Computed values

According to PBEsol, FeAlSn (I4mm) has a bulk elastic modulus of 128 GPa.